Simulation summary

## CuPtCl₆ (space group C2/m, #12)
r2SCAN+rVV10 results
nearest-neighbour bond length d(Cu–Cl): 2.29 Å
nearest-neighbour bond length d(Pt–Cl): 2.33 Å